{"formula": "AsIn3NSb", "sg": "P3m1, trigonal", "case": "Se_As defect, 1/4 substitution", "xc": "DFT-LDA", "remark": "doubtful", "density of states within about 0.4 eV of the Fermi level [states/eV per atom]": 0.210}
{"formula": "Al4CoNiRu2", "sg": "Cmmm, orthorhombic", "xc": "LDA (VWN)", "density of states within about 0.4 eV of the Fermi level [states/eV per atom]": 0.511}
{"formula": "PbSSnTe", "sg": "R3m, rhombohedral", "case": "(11-20)-oriented surface, 8.8-Å-thick slab", "xc": "r2SCAN meta-GGA", "electron affinity [eV]": 3.48}
{"formula": "AgBa2Cu2NaO4", "sg": "P-1, triclinic", "xc": "HSEsol", "theoretical widest gap near the Fermi level [eV]": 2.989, "theoretical gap between filled and empty levels [eV]": 2.989}
{"formula": "N6Ti2VW3", "sg": "Imm2, orthorhombic", "xc": "DFT (PBE)", "remark": "doubtful", "density of states within about 0.4 eV of the Fermi level [states/eV per atom]": 0.217}
{"formula": "InGaSeTe", "sg": "P3m1", "xc": "PBE+D3(BJ)", "lattice constant a [Å]": 4.049, "lattice constant c [Å]": 16.71, "density [g/cm³]": 5.474, "mean distance to the nearest neighbour [Å]": 2.642, "mean spacing of the layers [Å]": 8.357}
{"formula": "Mn2P", "sg": "P-62m", "case": "Te substituting for P (site 1 of 2), 1 in 9", "xc": "r2SCAN meta-GGA", "density of states within about 0.4 eV of the Fermi level [states/eV per atom]": 0.543, "spin polarisation near the Fermi level [%]": -54.40, "net spin moment of the cell [μB]": 45.22, "largest spin moment on one atom [μB]": 3.124}
{"formula": "LiMg2Pt", "sg": "Fm-3m, cubic", "case": "V_Mg[0] defect, 32-atom host supercell, chemical potentials taken from the elemental phases", "xc": "optB88-vdW", "remark": "doubtful: it includes the strain energy of another functional's geometry", "formation energy [eV]": 0.87}
{"formula": "CuIr", "sg": "P-6m2, hexagonal", "case": "(11-20)-oriented surface, 8.0-Å-thick slab", "xc": "PET-OMAD-S (machine-learned potential)", "surface energy [J/m²]": 2.48}
{"formula": "Al2AsSb", "sg": "R3m", "xc": "HSE03", "theoretical band gap [eV]": 1.02}
{"formula": "TaC", "case": "(11-20) film, about 8 Å thick", "xc": "DFT (PBEsol)", "remark": "doubtful", "density of states within about 0.2 eV of the Fermi level [states/eV per atom]": 0.364}
{"formula": "2H-SnS2", "sg": "P-3m1", "xc": "rVV10", "volume [Å³ per atom]": 23.6}
{"formula": "α-LiH2N", "sg": "I-4", "case": "neutral N vacancy, 32-atom cell", "xc": "HSE06 hybrid DFT", "theoretical widest gap near the Fermi level [eV]": 3.451, "theoretical gap between filled and empty levels [eV]": 1.293, "net spin moment of the cell [μB]": 1, "largest spin moment on one atom [μB]": 0.070}
{"formula": "MoN2V", "sg": "P6_3/mmc, hexagonal", "case": "(10-10)-oriented surface, 9.7-Å-thick slab", "xc": "DFT (PBE)", "mean distance to the nearest neighbour [Å]": 2.059, "distance between the film's outermost nuclei [Å]": 8.630, "shortest distance between two atoms [Å]": 1.993}
{"formula": "β-Sn3N4", "sg": "P63/m", "case": "(0001) surface, 8.6 Å film", "xc": "r2SCAN meta-GGA", "remark": "doubtful: it includes the strain energy of another functional's geometry", "surface energy [J/m²]": 1.86}
{"formula": "Rh2O3(II)-type diindium trioxide", "case": "(100)-oriented surface, 15.9-Å-thick slab", "xc": "HSE06@PBE", "electron affinity [eV]": 4.67, "observed": "In2O3 (Ia-3): electron affinity = 4.5 eV"}
{"formula": "ordered In0.4Al0.6As", "sg": "Cm, monoclinic", "case": "V_As[0] defect (site 1 of 5), 30-atom host supercell, chemical potentials taken from the elemental phases", "xc": "LAK", "remark": "doubtful: it includes the strain energy of another functional's geometry", "formation energy [eV]": 4.50}
{"formula": "CoNi3Si8", "sg": "Pm-3m", "case": "neutral Si vacancy, 24-atom cell", "xc": "DFT (PBE)", "mean outward shift of the defect site's first shell of neighbours [Å]": 0.034, "largest shift of a host atom [Å]": 0.089}
{"formula": "NbO6Pb2Ti", "sg": "Pmm2, orthorhombic", "xc": "r2SCAN meta-GGA", "volume [Å³ per atom]": 12.9}
{"formula": "LiHg3", "sg": "P63/mmc", "xc": "DFT (PBEsol)", "remark": "doubtful", "density of states within about 0.4 eV of the Fermi level [states/eV per atom]": 0.260}
{"formula": "CaGeN2", "sg": "I-42d", "case": "(110) surface, 3.8 Å film", "xc": "PBE+D3(BJ)", "theoretical band gap [eV]": 1.50}
{"formula": "B2NP", "sg": "R3m, rhombohedral", "case": "(11-20)-oriented surface, 5.8-Å-thick slab", "xc": "DFT (PBEsol)", "electron affinity [eV]": 4.27}
{"formula": "InTe", "sg": "P63/mmc", "case": "sheet, 3 layers", "xc": "r²SCAN+D3(BJ)", "electron affinity [eV]": 4.18}
{"formula": "AlInO3", "sg": "P6_3/mmc, hexagonal", "case": "(10-10)-oriented surface, 5.6-Å-thick slab", "xc": "PBE0@PBE", "electron affinity [eV]": 3.78}
{"formula": "barium metatitanate", "sg": "Pm, monoclinic", "case": "V_Ba[0] defect, 30 atoms per supercell", "xc": "HSE06 hybrid DFT", "theoretical widest gap near the Fermi level [eV]": 2.314, "theoretical gap between filled and empty levels [eV]": 0.344, "net spin moment of the cell [μB]": 2, "largest spin moment on one atom [μB]": 0.413, "observed": "undoped BaTiO3 (P4mm): band gap = 3.05 eV (ceramic, 298 K)"}
{"formula": "ordered Hf0.8Ti0.2N", "sg": "I4/mmm, tetragonal", "case": "O_i[0] defect, 50-atom host supercell, chemical potentials taken from the elemental phases", "xc": "DFT (PBEsol)", "formation energy [eV]": -0.25}
{"formula": "Co9NbTi2", "sg": "Cmmm, orthorhombic", "case": "Ni_Co defect (site 3 of 4), 5.56% Ni doping", "xc": "r2SCAN meta-GGA", "lattice constant a [Å]": 5.048, "lattice constant b [Å]": 15.14, "lattice constant c [Å]": 3.552, "mean distance from the doped site to its 12 nearest neighbours [Å]": 2.525, "change in volume per atom [%]": 0.149}
{"formula": "ordered AlP0.5As0.5", "sg": "P3m1, trigonal", "case": "(11-20)-oriented surface, 9.8-Å-thick slab", "xc": "r2SCAN meta-GGA", "remark": "doubtful: it includes the strain energy of another functional's geometry", "surface energy [J/m²]": 0.85}
{"formula": "N2TaV", "sg": "Imm2, orthorhombic", "case": "(100)-oriented surface, 8.5-Å-thick slab", "xc": "DFT (PBE)", "work function [eV]": 3.86}
{"formula": "Zn2STe", "sg": "P3m1", "case": "(11-20) surface, 6.1 Å film", "xc": "r²SCAN+D3(BJ)", "ionization potential [eV]": 5.85}
{"formula": "CdPbSSe", "sg": "P3m1, trigonal", "case": "(11-20)-oriented surface, 4.1-Å-thick slab", "xc": "r2SCAN meta-GGA", "theoretical band gap [eV]": 1.11}
{"formula": "AlGaSb2", "sg": "P-4m2", "xc": "DFT (PBE)", "theoretical band gap [eV]": 0.35}